Calculated properties

r²SCAN predicts that wurtzite-derived Zn2PN3 has a D_calc of 5.40 g/cm^3, an energy relative to the most stable decomposition products of -202 meV/atom and an E_coh of 4.00 eV/atom. r2SCAN+rVV10 predicts that PdRuIr2Te8 (space group P-1) has a volume of 22.9 Å^3/atom. r2SCAN+rVV10 gives AgTaF6 (space group Ia-3) a formation energy from the elements of -2.99 eV/atom. HSE06 predicts that YHfTaO6 (space group P2_1/c) has a calculated band-gap energy of 5.97 eV.